LaAlN2 [P2_1/c, monoclinic] | r2SCAN+rVV10 | volume 14.6 Å³ per atom